1. C₃₆H₄₂O₂ in P1̄: r2SCAN+rVV10 hole eff. mass (8° from ab-plane normal) 8.6 mₑ, hole eff. mass (9° from a) 42 mₑ
2. Pd₃Al₂ in P6₃/mmc: DFT-r2SCAN DOS at the Fermi level 0.23 per eV per atom
3. Nb₃Cu₃C in Fd3̄m: DFT-r2SCAN reflectance at 450 nm 52 %, reflectance at 550 nm 55 %, reflectance at 633 nm 54 %, reflectance at 650 nm 53 %
4. monoclinic As2Se3 in P21/c: GW (G0W0 from r2SCAN) calculated minimum vertical gap between the valence and conduction bands 2.43 eV, Z(VBM) 0.75, quasiparticle weight at the conduction band minimum 0.78, calculated energy gap including spin-orbit interaction 2.19 eV, calculated lowest direct bandgap including spin-orbit interaction 2.40 eV [measured: band gap 2.1 eV (crystalline); As2Se3 (phase not stated): smallest direct gap 2.2 eV (single crystal, optical absorption and photoconduction)]
5. Mg₂Ni₅Si₄ in Fmmm: DFT-r2SCAN mean atoms-in-molecules (AIM) basin volume for Mg 6.0 Å^3, mean atoms-in-molecules (AIM) basin volume for Ni 15.2 Å^3, mean atoms-in-molecules (AIM) basin volume for Si 15.4 Å^3
6. SrNiF₄ in P2₁/c: r2SCAN+U antiferromagnetic ordering temperature 30 K, mean-field ordering temperature 84 K, paramagnetic Curie–Weiss temperature -85 K, bandwidth of the spin-wave dispersion 22 meV, maximum magnon velocity 11 km/s
7. Y₈Sn₃BiTe₄ in R3̄m: r2SCAN+rVV10 zz component of the Sn electric-field-gradient tensor in its principal axis system 1.37 ×10²¹ V/m², asymmetry parameter of the electric field gradient at Sn 0.07, zz component of the Bi electric-field-gradient tensor in its principal axis system 4.34 ×10²¹ V/m², asymmetry parameter of the electric field gradient at Bi 0.00, Bi NQCC (absolute value) 44.3 MHz, highest nuclear quadrupole resonance frequency of bismuth 7.39 MHz
8. PtAu2 in R-3m: DFT-r2SCAN reflectance at 450 nm 57 %, reflectance at 550 nm 63 %, reflectance at 633 nm 66 %, reflectance at 650 nm 67 %
9. Rb₃K₂InI₆ in C2/m: DFT-r2SCAN r2SCAN-calculated gap in the absence of spin-orbit effects 3.35 eV
10. VI₃ in C2/c: r2SCAN+U+rVV10 calculated bandgap energy 0.78 eV [measured: VI3 (phase not stated): band gap 0.7 eV (bulk)]
11. LiTiNiAl in F-43m: DFT-r2SCAN electron effective mass m_n* (density of states) 5.7 mₑ, conduction-band effective DOS at 300 K 3.4e+20 cm⁻³, gap to the next-higher conduction band 0.55 eV, effective mass (holes) 1.3 mₑ, hole DOS effective mass 7.8 mₑ, valence-band effective DOS at 300 K 5.5e+20 cm⁻³
12. KCeRhS₃ in P2₁/m: r2SCAN+rVV10 magnetic moment per atom 0.00 μ_B/atom
13. MgSc2TaN4 in P2/m: DFT-r2SCAN bare intraband plasma frequency ħω_p 4.72 eV, minimum unscreened ħω_p over polarizations 4.28 eV, first (lowest) plasmon energy 1.92 eV, transparency window width above the plasmon energy 0.75 eV, opaque-surface solar absorptance α_sol 55 %, visible light transmittance of a 10 nm film 89 %
14. BaSr₂In₂As₄ in C2/m: r2SCAN+rVV10 zz component of the Ba electric-field-gradient tensor in its principal axis system 8.56 ×10²¹ V/m², asymmetry parameter of the electric field gradient at Ba 0.33, Ba NQCC (absolute value) 48.8 MHz, highest nuclear quadrupole resonance frequency of barium 24.9 MHz, zz component of the Sr electric-field-gradient tensor in its principal axis system 3.45 ×10²¹ V/m², asymmetry parameter of the electric field gradient at Sr 0.13
15. Ba₂Mg₄AuGe₃ in P4̄m2: DFT-r2SCAN Im ε_inter at ħω = 3 eV 17, Im ε_inter at ħω = 5 eV 5.5
16. Cs₂Cu₅Se₄ in Cmcm: DFT-r2SCAN mean Bader effective charge Q_B of Cs 0.78 e, mean Bader effective charge Q_B of Cu 0.35 e, mean Bader effective charge Q_B of Se -0.83 e